DFT results

At the BEEF-vdW, on RPBE's structures level, a (10-10)-oriented Mo3InSe3 surface in P63/m (slab: large) (remark: relaxed again to a volume 9% larger than its try's) shows an adsorption energy of C by BEEF-vdW of 3.28 eV.
According to BEEF-vdW, on RPBE's structures, the (0001) surface of LiPd6Pb in P63/mmc has an adsorption energy of C by BEEF-vdW of 1.80 eV, an adsorption energy of CH3 by BEEF-vdW of 0.69 eV and an adsorption energy of C less that of CH3 by BEEF-vdW of 1.11 eV.
At the BEEF-vdW, on RPBE's structures level, a (112)-oriented SnPdNb2 surface in Immm shows an adsorption energy of C by BEEF-vdW of 2.03 eV, an adsorption energy of CH3 by BEEF-vdW of 0.20 eV and an adsorption energy of C less that of CH3 by BEEF-vdW of 1.83 eV.
At the BEEF-vdW, on RPBE's structures level, a (011)-oriented Ni6Sr3Sb4As2 surface in Immm shows an adsorption energy of C by BEEF-vdW of 2.45 eV, an adsorption energy of CH3 by BEEF-vdW of 0.94 eV and an adsorption energy of C less that of CH3 by BEEF-vdW of 1.51 eV.